compound, symmetry, theory, surface energy γ [J m-2]
(0 1 3)-oriented TaMnAl surface, "Imma, #74", r²SCAN, 2.4